Formula & Symmetry & Case & Functional & Remark & Result \\
\hline
diffusion of the Ni self-interstitial along the coincidence interface of NiAl(110) with bcc Ta(110) & - & commensurate 2:3 supercell, rotated 0°, with Ta strained 0.1%/0.1% & DFT (PBEsol) & the same calculation in r2SCAN missed its lab check; an idealized interface & segregation energy relative to the same defect in bulk NiAl (negative = favourable) -3.15 eV \\
NH₃* dissociation to NH₂* and H* on the Ru(0001) surface at a Cp precoverage of 1.3 nm⁻² & - & in-plane cell area 1.59 nm² & rev-vdW-DF2 & this method missed its lab check on clean surfaces' barriers & Ea from the adsorbed reactant 1.17 eV; reverse Ea relative to isolated adsorbed products 1.45 eV \\
a-InGaZnO₄ (low density, 5.53 g/cc) & - & O atom (bonded to 1 In, 1 Ga and 1 Zn; 2.68 Å from the defect) at an O vacancy holding two H (charge +2; as one H on metal and a hydroxyl; the missing O was bonded to 1 Ga and 2 Zn; nearest metals Ga at 2.1 Å, Zn at 2.2 Å, Zn at 2.5 Å, Zn at 3.3 Å and Ga at 3.9 Å) & DFT (r2SCAN) & not checked against measurements; a learned potential made the glass; without the cell's charged background, about 0.2 eV higher per unit of positive charge; with the core hole its sign may differ & initial-state ΔBE(O 1s) vs. the O mean in the defect-free film -0.52 eV; initial-state O 1s core-level shift (CLS) from the same atom's binding energy in the pristine structure -0.05 eV \\
MgF2(110) & - & reaction Mg* + 2 F* + 2 Sn(acac)2(g) → Mg vacancy + Mg(acac)2(g) + 2 SnF(acac)(g) at a top Mg atom (originally bonded to 5 F), 1.58 nm² cell & RPBE//r2SCAN+rVV10 & r2SCAN+rVV10 missed its lab check on which materials etch & overall reaction energy per atom removed 2.03 eV \\
monoclinic P₂W & - & r²SCAN geometry, b < c < a setting & DFT (r2SCAN) & - & average carrier speed at the Fermi level 4.67 ×10⁵ m/s \\
reaction WH₆(g) + e⁻ → WH₅(g) + H⁻(g) & - & - & CCSD(T)//ωB97X-D3(BJ) & not checked against measurements & thermodynamic threshold (T = 0 K) 2.04 eV \\
cubic Al₂Ca & Fd3̄m, No. 227 & random vacancies on the Al sublattice, c = 5.9/100 per lattice site, or 9% relative to Al sites only & DFT (PBEsol) & - & typical nearest-neighbor distance d(Ca–Ca) 3.42 angstrom; typical separation of Ca from its nearest Al neighbour 3.26 angstrom; typical nearest-neighbor distance d(Al–Al) 2.78 angstrom \\
N2O adsorbed on a free monolayer of MoS2, with one top S in 16 missing & - & coverage 0.72 per nm², reacted: split into N2 (unbound) and O (on Mo), 1 N-O bond opened & HSE06-D3//r2SCAN+rVV10 & not checked against measurements; other products may be lower & energy change on reactive adsorption of the gas-phase molecule (negative if exothermic) -4.84 eV \\
Mo 3-atom cluster supported on TiN(111) with a complete NH layer occupying the next layer of N sites & - & unreacted with the surface & r2SCAN+rVV10 & this method missed its lab check; rests on an intact structure that is metastable against reacting with the surface; an idealized termination & energy of the heaped or upright form less the flat-lying form -0.95 eV \\
the aqueous cleavage of the Zn-O bond of Zn(OH)(H2O)2-OIn(OH)2(H2O) (a cluster model of an oxide of In, Ga, Zn or Sn, such as IGZO or ITO) by HF & - & 3 further explicit waters, etchant at 1 mol/L, a path on which the metal first binds the new group & ωB97M-V/SMD//B3LYP-D4 & this method missed its lab check; the metal has fewer neighbors than in many solids, so may react far more easily than its film; the metal may hold too few waters; ωB97M-V's barriers on metals are below measured ones; forms with a further bridge, which can be much lower, were left out & Gibbs free energy barrier at 25 °C (largest rise from the reactants or any preceding minimum) 35.6 kJ/mol; log10 of the per-bond transition state theory rate in s⁻¹ at 25 °C in 1 M etchant 6.6 \\
amorphous mixed oxide of indium, gallium and zinc in the atomic proportions 1:2:1 & - & O atom (neighbours Ga at 1.88 Å (which has 4 O), Zn at 1.92 Å (4 O), Zn at 1.95 Å (4 O)), pristine structure from quench run 4 & HSE06 ΔSCF on r2SCAN geometries & not checked against measurements; a learned potential made the glass & O 1s core-level shift (CLS) from the mean O binding energy in the pristine film -0.29 eV \\
orthorhombic PRhZr & Pnma, No. 62 & DFT-r2SCAN optimised structure, b0 < a0 < c0 & r2SCAN + spin-orbit coupling & its Fermi surface is small, so slight doping could change this greatly & specific Sharvin conductance, (001) plane 0.0456 ×10¹⁵ S/m²; specific Sharvin conductance, (100) plane 0.0437 ×10¹⁵ S/m²; specific Sharvin conductance, (010) plane 0.0439 ×10¹⁵ S/m²; specific Sharvin conductance, (110) plane 0.0437 ×10¹⁵ S/m²; specific Sharvin conductance, (101) plane 0.0440 ×10¹⁵ S/m²; specific Sharvin conductance, (011) plane 0.0443 ×10¹⁵ S/m² \\